Simulation summary

gaseous AlH(OMe), name: hydrido(methoxo)aluminium by ωB97X-D3(BJ) => zero-point energy EZP 1.297 eV, lowest harmonic vibrational frequency 79 cm^-1, max. harmonic vib. freq. 3103 cm^-1
gaseous WF5(NEtMe)⁺, doublet, cation of: (ethylmethylamido)pentafluorotungsten by ωB97X-D3(BJ) (remark: the ion is at best metastable) => zero-point energy EZP 3.351 eV
gaseous Ag(OH)⁺, doublet, cation of: hydroxosilver by ωB97X-D3(BJ) => zero-point energy EZP 0.271 eV
gaseous NbOCl2, name: dichlorooxoniobium by ωB97X-D3(BJ) => zero-point energy EZP 0.141 eV
gaseous GaMe2(vinyl), name: dimethyl(vinyl)gallium by ωB97X-D3(BJ) => zero-point energy EZP 3.090 eV
gaseous SiH(NMe2)2, name: bis(dimethylamido)hydridosilicon by ωB97X-D3(BJ) => zero-point energy EZP 4.742 eV
gaseous VO(OMe)2, name: dimethoxooxovanadium by ωB97X-D3(BJ) => zero-point energy EZP 2.375 eV
gaseous Ga(acac)2⁻, singlet, rearranged, anion of: bis(acetylacetonato)gallium by ωB97X-D3(BJ) => zero-point energy EZP 6.105 eV
gaseous TiHF⁻, doublet, anion of: fluorohydridotitanium by ωB97X-D3(BJ) (remark: a ground state's spin is unsure) => zero-point energy EZP 0.140 eV
gaseous Ga(acac)2, name: bis(acetylacetonato)gallium by ωB97X-D3(BJ) => zero-point energy EZP 6.156 eV
gaseous PdF4, name: palladium tetrafluoride by ωB97X-D3(BJ) => zero-point energy EZP 0.205 eV, lowest harmonic vibrational frequency 80 cm^-1, max. harmonic vib. freq. 686 cm^-1
gaseous PO(OMe)⁻, doublet, anion of: methoxooxophosphorus by ωB97X-D3(BJ) => zero-point energy EZP 1.220 eV, lowest harmonic vibrational frequency 117 cm^-1, max. harmonic vib. freq. 3078 cm^-1
gaseous Ge2H4⁺, doublet, cation of: digermene by ωB97X-D3(BJ) => zero-point energy EZP 0.821 eV, lowest harmonic vibrational frequency 327 cm^-1, max. harmonic vib. freq. 2297 cm^-1
gaseous Ni(NMe2)2⁺, doublet, cation of: bis(dimethylamido)nickel by ωB97X-D3(BJ) (remark: a ground state's spin is unsure) => zero-point energy EZP 4.416 eV
gaseous AlFBr, name: bromofluoroaluminium by ωB97X-D3(BJ) => zero-point energy EZP 0.088 eV
gaseous AsHBr⁻, singlet, anion of: bromohydridoarsenic by ωB97X-D3(BJ) => zero-point energy EZP 0.193 eV
gaseous PO2I⁻, doublet, anion of: iododioxophosphorus by ωB97X-D3(BJ) => zero-point energy EZP 0.218 eV
gaseous V(iPr)Cl3⁺, triplet, rearranged, cation of: trichloro(isopropyl)vanadium by ωB97X-D3(BJ) => zero-point energy EZP 2.696 eV
gaseous AlCl(NMe2)⁻, singlet, anion of: chloro(dimethylamido)aluminium by ωB97X-D3(BJ) => zero-point energy EZP 2.250 eV
gaseous RuHCl2, name: dichlorohydridoruthenium by ωB97X-D3(BJ) => zero-point energy EZP 0.237 eV
gaseous P(OEt)⁻, doublet, anion of: ethoxophosphorus by ωB97X-D3(BJ) => zero-point energy EZP 1.906 eV
gaseous ZrEtCl2⁺, singlet, cation of: dichloro(ethyl)zirconium by ωB97X-D3(BJ) => zero-point energy EZP 1.802 eV
gaseous Ti(OiPr), name: isopropoxotitanium by ωB97X-D3(BJ) (remark: a ground state's spin is unsure) => zero-point energy EZP 2.664 eV
gaseous C2Cl4⁺, doublet, cation of: tetrachloroethylene by ωB97X-D3(BJ) => zero-point energy EZP 0.443 eV, lowest harmonic vibrational frequency 65 cm^-1, max. harmonic vib. freq. 1425 cm^-1